First-principles data

## monoclinic NiWO4, +0.75% [001] uniaxial strain
DFT-PBEsol results
largest W–ligand distance in the first coordination shell: 2.101 angstrom
mean transverse strain ε_trans: -0.238 %

## WSi3O8 (C2), +2% uniaxial strain along [001]
DFT-PBEsol results
largest W–ligand distance in the first coordination shell: 1.876 angstrom
mean transverse strain ε_trans: -0.358 %

## NbW2MoSe8 (Pmm2), biaxial ε∥ = +0.75%, (010) plane
r2SCAN+D3(BJ) results
largest W–ligand distance in the first coordination shell: 2.549 angstrom
out-of-plane strain normal to (010): -0.306 %

## WSn3O8 (Pmmm), biaxial ε∥ = -0.5%, (100) plane
DFT-PBEsol results
largest W–ligand distance in the first coordination shell: 2.061 angstrom
out-of-plane strain normal to (100): 0.426 %

## Hf2W (Cmmm), +2.4% [010] uniaxial strain
DFT-PBEsol results
largest W–ligand distance in the first coordination shell: 2.637 angstrom
mean transverse strain ε_trans: -0.640 %

## NbW2Si6 (Fmmm)
DFT-PBEsol results
largest W–ligand distance in the first coordination shell: 2.647 angstrom

## WMo (Imma)
DFT-PBEsol results
largest W–ligand distance in the first coordination shell: 2.723 angstrom

## TiW2Ta2 (Cm), -1.2% [001] uniaxial strain
DFT-PBE results
largest W–ligand distance in the first coordination shell: 3.322 angstrom
mean transverse strain ε_trans: 0.409 %